rev-vdW-DF2//r²SCAN+rVV10 gives the reaction RuEt(CO)2* + H2 → RuH(CO)2* + C2H6 on methylated amorphous SiO2 (a model of SiOCH), with 2.8 Si-CH3 and 1.4 OH per nm², carrying the product of O-H* + RuCpEt(CO)2 → O-RuEt(CO)2* + CpH (1.45 nm² supercell) (remark: not checked against measurements; one patch of a glass that a learned potential made; the adsorbed molecule has a nearly broken bond; the slab may have a lower form) a barrier height measured from the adsorbed state of 0.05 eV.
ωB97M-V//r²SCAN+rVV10 predicts that the reaction O-H* + SiHCl3 → O-SiCl3* + H2 on a-Al2O3 with a surface OH coverage of 7.2 per nm² (1.11 nm² supercell) (remark: r2SCAN+rVV10 missed its lab check on barriers; a higher saddle may lie on the way; includes a surface proton's move; one patch of a glass that a learned potential made; other bonds change too; the slab has a lower form) has a barrier height measured from the adsorbed state of 0.89 eV.
ωB97M-V//r²SCAN+rVV10 predicts that the reaction Hf(NEtMe)4 → HfC12H32N4(H)* (in which the surface's O-H bond parts, with what it took from the surface in brackets; Hf(NEtMe)4 = tetrakis(ethylmethylamido)hafnium) at a full inhibitor layer of aniline (bound by aniline + OH* → C6H6N* + H2O; 4.2 per nm²), less one molecule per cell, on amorphous HfO2 with 6.7 OH per nm² (1.19 nm² cell) (remark: not checked against measurements; crowded by its periodic images; one patch of a glass that a learned potential made) has a barrier height measured from the adsorbed state of 0.25 eV.
r²SCAN+rVV10 gives the reaction SiH2* → SiH* + H* (decomposition of an adsorbed fragment; the group's H moves to a surface Si atom that is two bonds from its site) bridging the two atoms of one dimer (Si and Si) on otherwise clean 2×1-reconstructed Si(001) with one Ge atom at the closest like top site that shares no bond with the site (2.36 nm² surface cell) (remark: this method missed its lab check on barriers; the path was followed in a higher electronic state) an activation energy of 1.09 eV and an energy barrier of the reverse step of 1.02 eV.
rev-vdW-DF2//r²SCAN+rVV10 predicts that the reaction Ge2H6(g) → GeH3* + GeH3* (dissociative adsorption) at neighbouring atoms of two dimers in one row (bare Si and bare Si) on otherwise H-terminated Si(001)-(2×1) (2.36 nm² surface cell) (remark: r2SCAN+rVV10 missed its lab check on barriers; a lower path may exist) has a ΔE‡ (from the adsorbed state) of 0.31 eV, a ΔE‡ measured from the infinitely separated reactants of -0.13 eV, an energy barrier of the reverse step of 2.58 eV and an effective energy barrier (largest climb from any state to any later state on the path) of 0.31 eV.
HSE06-D3(BJ)//r²SCAN+rVV10 predicts that the reaction AsH3(g) → AsH2* + H* (dissociative adsorption) at the two atoms of one dimer (bare Si and bare Si) on clean silicon (001) 2×1 surface with one phosphorus atom in the nearest like top-layer site not bonded to the site (2.36 nm² surface cell) (remark: r2SCAN+rVV10 missed its lab check on barriers; the adsorbed state is at another site) has a ΔE‡ (from the adsorbed state) of 0.69 eV.
HSE06-D3(BJ)//r²SCAN+rVV10 with a CCSD(T) cluster correction predicts that the etch step (*N)2(*NH)Si(CH3) + HF(g) + H2O(g) → (*N)2(*NH)SiF + CH4(g) + H2O(g) (HF replacing CH3, with H2O as the proton's relay) on (0001) face of beta-Si3N4 carrying 6.0 NH2 and 6.0 NH groups per square nanometer (1.50 nm² surface cell) (remark: r2SCAN+rVV10 missed its lab check on barriers) has a barrier height ΔE‡ above the adsorbed pre-reaction complex of 2.46 eV, a transition-state energy minus the sum of the isolated reactant energies of 1.31 eV and an Ea,rev (from an intermediate) of 3.58 eV.
r²SCAN+rVV10 gives the reaction GeH2* → Ge* + H2(g) (elimination from an adsorbed fragment; the group's H leaves with one of its own H atoms) bridging neighbouring atoms of two dimers in one row (Ge and Ge) on clean Ge(001)-(2×1) apart from the reaction site (2.56 nm² surface cell) (remark: not checked against measurements; a higher saddle may lie on the way; other bonds change too; the surface rearranged as it relaxed) an activation energy of 1.39 eV and an Eb,rev referenced to the adsorbed products of 0.23 eV.
r²SCAN+rVV10 gives the reaction CH3* + H* → CH4(g) (recombinative desorption) at two neighbouring atoms of a step's edge (Si-CH3 and Si-H) on otherwise H-terminated 4H-SiC(000-1) with bilayer steps (2.62 nm² surface cell) (remark: this method missed its lab check on barriers; a spin crossing wasn't calculated; a state with two lone dangling bonds may have a lower, spin-polarized form) an activation energy of 3.53 eV.
optB88-vdW//r²SCAN+rVV10 predicts that the reaction Ru(chd)(CO)3 → Ru(chd)(CO)2* + CO* (Ru(chd)(CO)3 = tricarbonyl(1,3-cyclohexadiene)ruthenium) on bare W(110) surface (1.13 nm² supercell) (remark: r2SCAN+rVV10 missed its lab check on barriers) has a barrier height measured from the adsorbed state of 0.38 eV and a transition-state level, with the zero of energy at the separated reactants of -4.32 eV.